Q: What does PBEsol on HSE06 geometries give for a pair made of N replacing O and N replacing O (NO–NO) in alpha-quartz GeO2 (charge -1, spin 1/2, about C1 symmetry, nucleus: Ge with 3 O at 1.74 to 1.77 Å and 1 N at 1.81 Å, 1.81 Å from the atom with the most spin) (remark: this charge is never the stable one; the isotropic part lacks core polarization)?
A: The isotropic ⁷³Ge hyperfine constant is 20.3 MHz and the anisotropic ⁷³Ge hyperfine coupling constant b (A∥ = a + 2b) is 0.45 MHz.